Computed values

GGA-PBE gives In3Ru (No. 136) (ε_[110] = +1.5%, uniaxial) a computed direct band gap of 0.509 eV.